Within r2SCAN+rVV10, CaTiFe3P3 (P4/nmm) is found to have a largest atomic moment of 2.58 μB, a magnetisation of 0.53 T, a size of the spin polarisation at Fermi level of 19 % and a lead of parallel spins over the best other order of 4 meV per magnetic atom.
AgHgOBr (P2_1/c, #14) was studied in HSE06, where its calculated least direct gap equals 2.19 eV.
Within r2SCAN+rVV10, TiFe5Si2 (R-3m, #166) is found to have a volume of 10.9 Å³ per atom.
Rb2Mn3F6 (R-3m, #166) was studied in r2SCAN+U, where its formation energy equals -2.06 eV per atom.